DFT results

r2SCAN+D3(BJ) predicts that SnVHf₂Se₈ (P2/m) (remark: not the ground state) has a lattice constant a of 6.083 Å, a lattice constant b of 7.496 Å, a lattice constant c of 6.399 Å, a density of 6.593 g/cm³, a mean distance to the nearest neighbour of 2.595 Å and a β of the conventional cell of 90.72 °.
r2SCAN+SOC predicts that AgCuPd₂La₂Ca₂ (Cm) has a volume of 25 Å³/atom.
r2SCAN meta-GGA predicts that the (110) surface of Nb4VRu (P4/mmm) (11.2 Å film) (remark: doubtful) has a density of states within about 0.2 eV of the Fermi level of 0.954 states/eV per atom.
r2SCAN meta-GGA gives Mo₂WTa₂ (Fmm2) a theoretical band gap of 0.0 eV.